First-principles data

Calculations on Pt₂Pd₈Fe (space group C2/m, No. 12) with r2SCAN yield a saturation magnetisation μ_0M_s of 0.48 T and a spin polarization P at the Fermi energy of -47 %.
Calculations on Zr2CuZn3 (space group Pmm2) with r2SCAN yield a saturation magnetisation μ_0M_s of 0.040 T and a spin polarization P at the Fermi energy of 5 %.
With r2SCAN, we obtain for CuLi₆O₄ (space group P4₂/nmc, No. 137) a saturation magnetisation μ_0M_s of 0.12 T.
Calculations on Sc2HfZr (space group R3m) with r2SCAN yield a saturation magnetisation μ_0M_s of 0.084 T and a spin polarization P at the Fermi energy of 13 %.